DFT results

Within HSE06, a nearest-neighbor Al_Sn–Al_Sn pair in tetragonal rutile SnO2 (charge -1, spin 1/2, about Cs symmetry, nucleus: Sn with 6 O at 2.06 to 2.09 Å, 4.67 Å from the atom with the most spin) (remark: the isotropic part lacks core polarization) is found to have an isotropic ¹¹⁹Sn hyperfine coupling constant A_iso of 18.1 MHz and an anisotropic part (A∥ − a)/2 of the ¹¹⁹Sn hyperfine interaction of 0.50 MHz.